rutile SnO2 in P42/mnm, vacancy of Sn, charge -3, spin 1/2, about C1 symmetry, nucleus: Sn with 6 O at 2.01 to 2.08 Å, 2.06 Å from the atom with the most spin by PBEsol on HSE06 geometries (remark: the isotropic part lacks core polarization) → a$_{iso}$(¹¹⁹Sn) 248 MHz, anisotropic part (A∥ − a)/2 of the ¹¹⁹Sn hyperfine interaction 3.85 MHz